* hexagonal Au3PtPdBa (No. 187): r2SCAN meta-GGA elastic constant (C11) 147 GPa, elastic constant (C12) 81.9 GPa, elastic constant (C13) 91.6 GPa, elastic constant (C33) 214 GPa, elastic constant (C44) 47.6 GPa
* tetragonal MnVB4 (No. 119): r2SCAN meta-GGA permittivity at 633 nm (ε1) 1.3, permittivity at 633 nm (ε2) 24
* triclinic Fe2SrRbBr8 (No. 1): r2SCAN+U+rVV10 nearest neighbours (Fe–Br) 2.32 Å, nearest neighbours (Sr–Br) 3.01 Å, nearest neighbours (Rb–Br) 3.39 Å
* tetragonal Cu3Rh4 (No. 139): r2SCAN meta-GGA interband ε2 (3 eV) 14, interband ε2 (5 eV) 4.9